B2GP-PLYP-D3(BJ)//ωB97X-D3(BJ) run on dissociative electron ionisation of isolated V(OH)₃ (products: V(OH)₂, OH⁺, 2 e⁻) (remark: not checked against measurements) finished: thermodynamic energy threshold E_thr at 0 K = 16.78 eV
r2SCAN-D4//ωB97X-D3(BJ) run on reaction WHCl₄(g) + e⁻ → WHCl₃⁺(g) + Cl⁻(g) + e⁻ (remark: not checked against measurements) finished: thermodynamic energy threshold E_thr at 0 K = 7.60 eV